## Ba2 O6 Po1 Zr1 (Fm-3m)
r2SCAN results
volumetric mass density: 6.95 g/cm^3
atomisation energy per atom: 5.65 eV/atom

## NbO2Br2 (P-1)
r²SCAN+rVV10 results
volumetric mass density: 4.67 g/cm^3
energy above the convex hull of competing phases: 23 meV atom⁻¹
atomisation energy per atom: 4.96 eV/atom

## Ba2MoO5 (P4mm)
r2SCAN results
volumetric mass density: 5.27 g/cm^3
energy above the convex hull of competing phases: 90 meV atom⁻¹
atomisation energy per atom: 5.72 eV/atom

## Ti2Be3Zn (R-3m)
r2SCAN results
volumetric mass density: 4.35 g/cm^3
energy above the convex hull of competing phases: 15 meV atom⁻¹
atomisation energy per atom: 3.95 eV/atom
density of states at the Fermi level: 0.36 per eV per atom

## TlSeH (P4/nmm)
r2SCAN results
volumetric mass density: 6.40 g/cm^3
energy above the convex hull of competing phases: 60 meV atom⁻¹
atomisation energy per atom: 2.51 eV/atom

## CeNiBe (P-62m)
PBE results
volumetric mass density: 7.14 g/cm^3
energy above the convex hull of competing phases: 90 meV atom⁻¹
atomisation energy per atom: 4.51 eV/atom
density of states at the Fermi level: 1.24 per eV per atom

## Na1 P1 Zn1 (P4/nmm)
vdW-DF3-opt2 results
volumetric mass density: 3.56 g/cm^3
energy above the convex hull of competing phases: 15 meV atom⁻¹

## As1 Lu1 O1 Zn1 (R-3m)
r2SCAN results
volumetric mass density: 8.24 g/cm^3
energy above the convex hull of competing phases: 27 meV atom⁻¹
atomisation energy per atom: 4.83 eV/atom

## Bi1 F4 K1 (Pmmn)
r2SCAN results
volumetric mass density: 5.30 g/cm^3
energy above the convex hull of competing phases: 20 meV atom⁻¹
atomisation energy per atom: 3.88 eV/atom

## In2 K1 Mg3 (P6/mmm)
r2SCAN results
volumetric mass density: 3.32 g/cm^3
energy above the convex hull of competing phases: 86 meV atom⁻¹
atomisation energy per atom: 1.88 eV/atom
density of states at the Fermi level: 0.55 per eV per atom

## Hg3 Na1 (P63/mmc)
PBEsol results
volumetric mass density: 11.25 g/cm^3
density of states at the Fermi level: 0.28 per eV per atom

## protactinium monoxide (PaO) (Pm-3m)
r2SCAN results
volumetric mass density: 11.79 g/cm^3
atomisation energy per atom: 7.12 eV/atom
density of states at the Fermi level: 0.838 per eV per atom
measured: PaO (fcc, Fm-3m): density = 13.439 g/cm³

## LiGeSb (F-43m)
LDA results
volumetric mass density: 5.68 g/cm^3
density of states at the Fermi level: 0.12 per eV per atom

## Ba1 I1 N1 O2 (Pnma)
r²SCAN+rVV10 results
volumetric mass density: 4.48 g/cm^3
energy above the convex hull of competing phases: 190 meV atom⁻¹
atomisation energy per atom: 4.23 eV/atom

## Hg1 Pt5 Si1 (P4/mmm)
r2SCAN results
volumetric mass density: 17.79 g/cm^3
energy above the convex hull of competing phases: 32 meV atom⁻¹
atomisation energy per atom: 5.12 eV/atom
density of states at the Fermi level: 0.63 per eV per atom

## Mg2Pd2Sn (R-3m)
PBEsol results
volumetric mass density: 7.38 g/cm^3
density of states at the Fermi level: 0.34 per eV per atom